Task: estimate the r2SCAN+D3(BJ) result for a free-standing 2D crystal of rhombohedral CaZnAsCl in R3̄m (number of layers: 2).
Answer: effective mass of electrons 0.11 m₀

Task: estimate the PBEsol result for the (100) orthorhombic Ba-Au-Sn compound BaAuSn surface in Imm2 (4.9 Å thick layer).
Answer: electron affinity 2.86 eV

Q: What does PBEsol give for orthorhombic TaTi₃Ru₄Ni₄Pt₄ in Immm?
A: The ΔH_f is -0.55 eV per atom.

Task: estimate the MS1 result for the (010) monoclinic iron silicide Fe₃Si₄ surface in C2/m (3.6 Å thick layer).
Answer: net spin moment 1.11 μ_B/atom

Q: What does r²SCAN give for neutral interstitial Li in tetragonal lithium yttrium sulfide LiYS₂ in I4₁/amd (32 atoms/cell)?
A: The maximum host-atom displacement Δr_max is 0.619 Å.

Q: What does r²SCAN give for neutral interstitial Al in trigonal In₃AlP₂As₂ in P3m1 (32 atoms/cell) (remark: doubtful: the moment doesn't fit the electron count, so bands are partly filled on this k-mesh)?
A: The net μ_spin per cell is 0.561 μB and the largest local magnetic moment (spin contribution) is 0.054 μB.

Q: What does r²SCAN give for wurtzite zinc sulphide?
A: The a is 3.806 Å and the unit-cell parameter c is 6.244 Å.
In the lab, it shows a = 3.819, c = 6.246 Å (wurtzite).

Task: estimate the HSE06 result for a Hg dopant on an Al site (site 2 of 2) in D022 niobium trialuminide in I4/mmm (1 of 27 replaced).
Answer: energy of substitution 1.35 eV